Computed values

Calculations on the (11-20) surface of CaCd2P2 in P-3m1 (6.4 Å film) with PBE+D3 (remark: doubtful: it includes the strain energy of another functional's geometry) yield an E_surf of 1.1 J m⁻².
Calculations on epsilon-indium sulfide(0001) (8.8 Å thick) with SevenNet-l3i5 (machine-learned potential) yield an E_surf of 0.0 J m⁻².